Calculated properties

Sc2Pt3Al (R-3m), neutral Al-on-Pt antisite, 24-atom cell, from the pure elements by DFT (PBEsol) -> formation energy 0.65 eV
LiZrCoGe (F-43m), neutral point defect Va_Co, 32-atom supercell, referenced to the pure elements by DFT (PBEsol) -> formation energy 2.45 eV
Nb11Mo (C2/m), neutral point defect Va_Nb (site 2 of 5), Mo-rich limit, 36-atom supercell by DFT (PBEsol) -> formation energy 3.09 eV
NaMoCl6 (R-3), neutral point defect Va_Na, 32-atom supercell, referenced to the pure elements by DFT (PBEsol) -> formation energy 3.02 eV
Ti2V2CrC5 (R3m), neutral C vacancy (next to 3 Cr and 3 V), 40-atom cell, from the pure elements by r2SCAN meta-GGA (remark: doubtful: it includes the strain energy of another functional's geometry) -> formation energy -0.44 eV
InGa5AlAs7 (R3m), neutral point defect Va_As (site 5 of 7), 42-atom supercell, referenced to the pure elements by MACE-MPA-0 (machine-learned potential) -> formation energy 1.25 eV
PtAuBi6 (C2/m), neutral point defect Va_Au, 32-atom supercell, referenced to the pure elements by HSE06 hybrid DFT (remark: doubtful: it includes the strain energy of another functional's geometry) -> formation energy 0.54 eV
Hf2InN (R3m), neutral point defect N_i, 28-atom supercell, referenced to the pure elements by vdW-DF3-opt2 (remark: doubtful: it includes the strain energy of another functional's geometry) -> formation energy -0.11 eV